According to PET-OMAD-S (machine-learned potential), RhRu (C2) has a volume of 13.4 Å³ per atom. At the HSEsol level, the GaInP2 (100) surface (Pmn2_1) (6.0 Å film) shows an ionization potential of 6.00 eV.